| Crystal | Symmetry | System | Functional | Remark | Result |
|---|---|---|---|---|---|
| ditantalum nitride | P-3m1 | freestanding 1.02-nm-diameter nanowire oriented along the [0001] direction, 30 atoms per repeat, as Ta20N10 | r2SCAN | magnetic here, unlike the bulk, perhaps spuriously; functionals differ widely on its moments | N(E_F) 0.495 states/(eV atom) |
| Al1 Sc1 | Pm-3m | freestanding (110) thin film (t = 1.19 nm), 5 atomic layers | r2SCAN | - | N(E_F) 0.519 states/(eV atom) |
| titanium nitride | Fm-3m | freestanding 1.26-nm-diameter nanowire oriented along the [111] direction, 96 atoms per repeat, as Ti48N48 | RPBE on rescaled r²SCAN geometries | - | N(E_F) 0.476 states/(eV atom) |
| Al2 La1 | Fd-3m | antisite mixing between the sublattices, long-range order parameter 0.01, where 1 is ordered and 0 random | LDA on PBEsol geometries | the lattice partly rebuilt itself on relaxing; a cell changed shape, which a film might not allow; not fully relaxed | N(E_F) 0.64 states/(eV atom); ΔE per atom with respect to the ideal crystal 0.254 eV atom⁻¹ |
| scandium trialuminide | Pm-3m | randomly distributed Ni_Al substitutional defects, 2.9 per 100 lattice sites, or 4% of the Al sites | r²SCAN on PBEsol geometries | - | N(E_F) 0.31 states/(eV atom) |
| NiAl | Pm-3m | randomly placed Si atoms on Al sites, 6.1 per 100 lattice sites, or 12% of the Al sites | LDA on PBEsol geometries | - | N(E_F) 0.37 states/(eV atom) |
| copper | Fm-3m | randomly distributed Ga_Cu substitutional defects, 2.9 per 100 lattice sites | PBEsol | - | N(E_F) 0.29 states/(eV atom) |
| Pt2Al3 | P-3m1 | free-standing 1.03 nm diameter [10-10] nanowire, 38 atoms per repeat, as Al22Pt16 | PBEsol + non-self-consistent spin-orbit coupling on rescaled r²SCAN geometries | - | N(E_F) 0.401 states/(eV atom) |
| cobalt monosilicide | P213 | carbon atoms inserted at random interstitial positions, 6.2 per 100 lattice sites, begun with parallel moments | r²SCAN on PBEsol geometries | the interstitials may not be on their most stable site; a cell changed shape, which a film might not allow; not fully relaxed; this functional tends to overestimate metals' moments | N(E_F) 0.31 states/(eV atom) |
| hafnium disilicide | Cmcm | freestanding (001) thin film (t = 1.82 nm), 10 atomic layers | PBEsol + non-self-consistent spin-orbit coupling on rescaled r²SCAN geometries | - | N(E_F) 0.247 states/(eV atom) |
| Mo60Si15C25 in the amorphous state | - | melt-quenched | r²SCAN on PBEsol geometries | some light atoms bonded to each other; a learned potential made the glass | DOS at the Fermi level 0.51 states/(eV atom) |
| amorphous Ti60W15N25 | - | melt-quenched | r²SCAN on PBEsol geometries | a learned potential made the glass | DOS at the Fermi level 0.71 states/(eV atom) |
| amorphous Ru45Al30N25 | - | melt-quenched | r²SCAN on PBEsol geometries | its elements have begun to separate, so it may depend on the cell's size; not fully relaxed; a learned potential made the glass | DOS at the Fermi level 0.51 states/(eV atom) |
| Ti72Al18O10 in the amorphous state | - | melt-quenched | LDA on PBEsol geometries | a learned potential made the glass | DOS at the Fermi level 1.1 states/(eV atom) |
| tungsten carbide | P-6m2 | freestanding (0001) thin film (t = 0.71 nm), 5 atomic layers, both faces W-terminated, with 6.8 O atoms/nm² adsorbed in an ordered layer on the top face | PBEsol on rescaled r²SCAN geometries | - | N(E_F) per atom of the conductor 0.296 states/(eV atom) |
| nickel monosilicide | Pnma | randomly distributed Cl_Si substitutional defects, 12.0 per 100 lattice sites, or 24% of the Si sites | PBEsol | a cell changed shape, which a film might not allow | N(E_F) 0.40 states/(eV atom) |
| Al3 Hf1 | I4/mmm | freestanding (112) thin film (t = 1.41 nm), D022 structure, 6 atomic layers | RPBE on rescaled r²SCAN geometries | - | N(E_F) 0.443 states/(eV atom) |
| osmium | P63/mmc | freestanding (0001) thin film (t = 0.65 nm), 3 atomic layers, with 7.7 N atoms/nm² adsorbed in an ordered layer on the top face | r2SCAN | - | N(E_F) per atom of the conductor 0.842 states/(eV atom) |
| cobalt | P63/mmc | freestanding (0001) thin film (t = 2.38 nm), 12 atomic layers | r²SCAN on rescaled PBEsol geometries | - | N(E_F) 0.665 states/(eV atom) |
| titanium disilicide | Fddd | randomly distributed Pd_Ti substitutional defects, 11.9 per 100 lattice sites, or 36% of the Ti sites | LDA on PBEsol geometries | - | N(E_F) 0.37 states/(eV atom) |
| tantalum disilicide | P6222 | freestanding 0.82-nm-diameter nanowire oriented along the [10-10] direction, 30 atoms per repeat, as Ta10Si20 | RPBE on rescaled r²SCAN geometries | - | N(E_F) 0.585 states/(eV atom) |
| W | Im-3m | randomly placed Ar atoms on W sites, 3.0 per 100 lattice sites | LDA on PBEsol geometries | - | N(E_F) 0.46 states/(eV atom) |
| amorphous Ta45Al30N25 | - | melt-quenched | r²SCAN on PBEsol geometries | a learned potential made the glass | DOS at the Fermi level 0.39 states/(eV atom) |
| Al1 Mo3 | Pm-3n | freestanding (110) thin film (t = 0.61 nm), 7 atomic layers, both faces Mo-terminated and cut 0.87 Å above the next Al layer | PBEsol on rescaled r²SCAN geometries | functionals differ widely on its moments | N(E_F) 1.33 states/(eV atom) |
| niobium phosphide | I41md | freestanding (112) thin film (t = 1.09 nm), 10 atomic layers, unlike faces with the top one Nb-terminated, with 3.4 O atoms/nm² adsorbed in an ordered layer on the top face | PBEsol + non-self-consistent spin-orbit coupling on rescaled r²SCAN geometries | - | N(E_F) per atom of the conductor 0.415 states/(eV atom) |
| Ti60Si15C25 in the amorphous state | - | melt-quenched | r²SCAN on PBEsol geometries | some light atoms bonded to each other; a learned potential made the glass | DOS at the Fermi level 0.64 states/(eV atom) |
| Al3 Cu2 | P-3m1 | freestanding 0.74-nm-diameter nanowire oriented along the [2-1-10] direction, 12 atoms per repeat, as Al7Cu5 | RPBE on rescaled r²SCAN geometries | partly reconstructed from the ideal cut | N(E_F) 0.331 states/(eV atom) |
| titanium | P63/mmc | freestanding (0001) thin film (t = 3.01 nm), 13 atomic layers | PBEsol on rescaled r²SCAN geometries | functionals differ widely on its moments | N(E_F) 1.13 states/(eV atom) |
| Co2Si | Pnma | randomly placed Co atoms on Si sites, 6.2 per 100 lattice sites, or 19% of the Si sites, begun with parallel moments | LDA on PBEsol geometries | any ferromagnetism of this host is weak, and may not be real | N(E_F) 0.86 states/(eV atom) |
| Ir | Fm-3m | randomly placed Zn atoms on Ir sites, 2.9 per 100 lattice sites | PBEsol | - | N(E_F) 0.88 states/(eV atom) |
| rhenium | P63/mmc | freestanding (0001) thin film (t = 4.02 nm), 18 atomic layers | PBEsol on rescaled r²SCAN geometries | a lower magnetic state may have been missed | N(E_F) 0.699 states/(eV atom) |
| tantalum | Im-3m | fluorine atoms inserted at random interstitial positions, 6.0 per 100 lattice sites | LDA on PBEsol geometries | - | N(E_F) 1.0 states/(eV atom) |